- PbHfNP, freestanding sheet, in-plane strain: -1.5%, biaxial: DFT-PBEsol density of states within about 0.2 eV of the Fermi level 0.474 states/eV per atom
- CrTi3ZrN5 [I4mm]: DFT-PBEsol density of states within about 0.2 eV of the Fermi level 0.366 states/eV per atom, spin polarisation near the Fermi level -11.54 %, largest spin moment on one atom 1.992 μB
- Mg3Sb2As2P2 [Cmm2], -0.5% axial strain in the [010] direction: revTPSS density of states within about 0.2 eV of the Fermi level 0.251 states/eV per atom
- OsNi2Si [Fm-3m], at the lattice parameters of MnNi2Si: DFT-r2SCAN density of states within about 0.2 eV of the Fermi level 0.850 states/eV per atom, mean Fermi velocity 2.331 10⁵ m/s, largest spin moment on one atom 0.000 μB
- HfWN2 [P-6m2], +4.5% equibiaxial strain in (0001): DFT-PBE density of states within about 0.2 eV of the Fermi level 0.427 states/eV per atom, mean Fermi velocity 3.445 10⁵ m/s
- SrPd2As2 [I4/mmm]: WC density of states within about 0.2 eV of the Fermi level 0.370 states/eV per atom
- CSi7 [R3], +1.6% equibiaxial strain in (0001): GFN1-xTB (tight binding) density of states within about 0.2 eV of the Fermi level 0.112 states/eV per atom, energy relative to the unstrained cell 4.255 meV/atom, mean in-plane stress, positive in tension 2.484 GPa
- β-titanium(III) chloride, at the lattice parameters of ZrCl3: DFT-PBE (remark: doubtful) density of states within about 0.2 eV of the Fermi level 0.784 states/eV per atom, spin polarisation near the Fermi level 80.23 %